DFT results

tetragonal Ag1 Ga1 O4 Zn2 [I4̄2m, tetragonal]
functional: HSE
calculated widest gap near the Fermi level: 1.649 eV
calculated gap between filled and empty levels: 1.649 eV

orthorhombic Mg1 Ni1 O2 [Pmmm, orthorhombic], N-on-O substitution (next to 4 Mg and 2 Ni), 1 in 24
functional: DD-RSH-CAM
calculated widest gap near the Fermi level: 2.727 eV
calculated gap between filled and empty levels: 2.252 eV
net spin moment of the cell: 1 μB
largest spin moment on one atom: 1.831 μB

Ba2TiSnO6 [Pmm2]
functional: MS-PBEl
calculated widest gap near the Fermi level: 2.516 eV
calculated gap between filled and empty levels: 2.516 eV

rhombohedral Bi1 F6 Na1 [R3̄, rhombohedral], neutral Na vacancy defect, 32-atom cell
functional: DSH
remark: doubtful: the run may have ended in a false, metastable or unconverged electronic or spin state
calculated widest gap near the Fermi level: 6.367 eV
calculated gap between filled and empty levels: 0.000 eV
largest spin moment on one atom: 0.173 μB

Ca3Fe3Si2SbO14 [P321], neutral Sb-on-Fe antisite, 46-atom cell
functional: PBE0-1/3
remark: not the ground state; doubtful
calculated widest gap near the Fermi level: 1.808 eV

rhombohedral Li2 Na2 P2 Sr1 [R3̄m, rhombohedral]
functional: TASK
calculated widest gap near the Fermi level: 2.337 eV
calculated gap between filled and empty levels: 2.337 eV

monoclinic Mg2 Pb5 S4 Se3 [Cm, monoclinic], Bi-on-Se substitution (site 2 of 3), 1 in 9
functional: r²SCAN
calculated widest gap near the Fermi level: 0.600 eV
calculated gap between filled and empty levels: 0.000 eV

tetragonal Ga1 Ge1 Na1 O4 [I4̄, tetragonal]
functional: DD-RSH-CAM
calculated widest gap near the Fermi level: 7.807 eV
calculated gap between filled and empty levels: 7.807 eV

rhombohedral Al5 As4 Ga2 Sb3 [R3m, rhombohedral], neutral Sb on the As site (site 1 of 4), 42-atom cell
functional: HSE
calculated widest gap near the Fermi level: 0.880 eV
calculated gap between filled and empty levels: 0.880 eV

hexagonal Ga1 La3 Mn1 Se7 [P6₃, hexagonal], Cl-on-Se substitution (site 2 of 3), 1 in 28
functional: HISS
remark: not the ground state
calculated widest gap near the Fermi level: 2.177 eV
calculated gap between filled and empty levels: 0.422 eV
net spin moment of the cell: 19 μB
largest spin moment on one atom: 4.587 μB

Mg2Cd2ZnS5 [Cm], Ag substituting for Zn, 1 in 5
functional: B3PW91
calculated widest gap near the Fermi level: 2.054 eV
calculated gap between filled and empty levels: 1.110 eV
net spin moment of the cell: 1 μB
largest spin moment on one atom: 0.230 μB

Al4As3Sb [P3m1], neutral As-on-Sb antisite (site 2 of 2), 64-atom cell
functional: GW (G₀W₀@PBEsol)
calculated widest gap near the Fermi level: 1.133 eV
calculated gap between filled and empty levels: 1.133 eV

α-Sb₂Te₃
functional: r²SCAN+D3(BJ)
calculated widest gap near the Fermi level: 0.291 eV
calculated gap between filled and empty levels: 0.291 eV
expt.: band gap = 0.3 eV (tetradymite, 298 K)

monoclinic Cd4 Mg2 S5 Se1 [Cm, monoclinic], Al-on-Cd substitution (site 2 of 4), 1 in 12
functional: r²SCAN+rVV10
calculated widest gap near the Fermi level: 2.076 eV
calculated gap between filled and empty levels: 0.000 eV

rhombohedral Ga1 In2 P3 [R3, rhombohedral], neutral P vacancy defect (site 1 of 4), 24-atom cell
functional: HSE
calculated widest gap near the Fermi level: 0.862 eV
calculated gap between filled and empty levels: 0.000 eV

triclinic Cl8 I3 Sb1 [P1̄, triclinic], Se-on-I substitution (next to 2 I), 16.7% Se
functional: HSE06@PBE
remark: doubtful
calculated widest gap near the Fermi level: 0.705 eV

2H-YCuO₂ [P6₃/mmc, hexagonal], Sb-on-Y substitution, 1 in 8
functional: HSE
calculated widest gap near the Fermi level: 3.373 eV
calculated gap between filled and empty levels: 3.373 eV
expt.: undoped YCuO2 (phase not stated): optical gap = 3.5 eV

trigonal Cl6 In1 Ni1 Rb1 [P312, trigonal]
functional: GGA-PBEsol
calculated widest gap near the Fermi level: 1.442 eV
calculated gap between filled and empty levels: 1.442 eV

hexagonal As1 Sr1 [P6̄m2, hexagonal], neutral He at an interstitial site, 32-atom cell
functional: HISS
calculated widest gap near the Fermi level: 0.891 eV
calculated gap between filled and empty levels: 0.891 eV

Ca1 O1, Cd-on-Ca substitution, 1 in 16
functional: GW (G₀W₀@PBEsol)
calculated widest gap near the Fermi level: 5.350 eV
calculated gap between filled and empty levels: 5.350 eV
expt.: undoped Ca1 O1 (NaCl type, Fm-3m): band gap = 7.0 eV (approximate value)

monoclinic Mg2 N3 Ta1 [C2/c, monoclinic]
functional: BLYP
calculated widest gap near the Fermi level: 1.672 eV
calculated gap between filled and empty levels: 1.672 eV

AcIrH6 [R-3m]
functional: PBEsol0
calculated widest gap near the Fermi level: 4.588 eV
calculated gap between filled and empty levels: 4.588 eV

majindeite (Mg₂Mo₃O₈), Zn-on-Mo substitution, 1 in 6
functional: HISS
remark: doubtful: a label or description may not fit the structure that was computed
calculated widest gap near the Fermi level: 2.221 eV
calculated gap between filled and empty levels: 2.221 eV

orthorhombic Ba1 Ca1 Sb2 Zn1 [Cmc2₁, orthorhombic]
functional: DD-RSH-CAM
calculated widest gap near the Fermi level: 0.671 eV
calculated gap between filled and empty levels: 0.671 eV